{"compound": "Ag2Cr2SbS6", "space_group": "C2/m", "method": "r2SCAN+rVV10", "calculated largest gap near EF [eV]": 0.333, "calculated energy gap between occupied and unoccupied states [eV]": 0.333}
{"compound": "SnGe4Se3Te2", "space_group": "P1", "method": "r2SCAN", "calculated largest gap near EF [eV]": 0.662, "calculated energy gap between occupied and unoccupied states [eV]": 0.662}
{"compound": "yttrium scandium aluminum nitride (YSc3Al3N7)", "space_group": "Cm", "system": "V_Al^{0} (site 3 of 3), calculated in a cell of 42 atoms", "method": "TASK", "remark": "doubtful: the moment doesn't fit the electron count, so bands are partly filled on this k-mesh", "calculated largest gap near EF [eV]": 0.997, "calculated energy gap between occupied and unoccupied states [eV]": 0.000}
{"compound": "delafossite silver indium oxide", "system": "Fe_In, 1 of 7 replaced", "method": "HSE06", "remark": "doubtful: the run may have ended in a false, metastable or unconverged electronic or spin state", "calculated largest gap near EF [eV]": 1.708, "calculated energy gap between occupied and unoccupied states [eV]": 1.708, "net magnetic moment of the simulation cell (spin only) [Bohr magnetons]": 1, "maximum site-projected spin moment [Bohr magnetons]": 1.026, "measured": "undoped AgInO2 (R-3m): band gap 2.0 eV"}
{"compound": "RbK2Bi", "space_group": "Fm-3m", "method": "HSE06", "calculated largest gap near EF [eV]": 0.839, "calculated energy gap between occupied and unoccupied states [eV]": 0.839}
{"compound": "tantalum vanadium oxide (TaVO5)", "space_group": "P4/nmm", "method": "B3LYP", "calculated largest gap near EF [eV]": 3.458, "calculated energy gap between occupied and unoccupied states [eV]": 3.458}
{"compound": "Al13Ge2P10Sb5", "space_group": "P1", "system": "middle pair", "method": "r2SCAN", "calculated largest gap near EF [eV]": 0.563, "calculated energy gap between occupied and unoccupied states [eV]": 0.189}
{"compound": "Hg3Zn5S4Te4", "space_group": "Pm", "system": "neutral S-on-Hg antisite (next to 4 S), 32-atom cell", "method": "r2SCAN", "calculated largest gap near EF [eV]": 0.413, "calculated energy gap between occupied and unoccupied states [eV]": 0.413}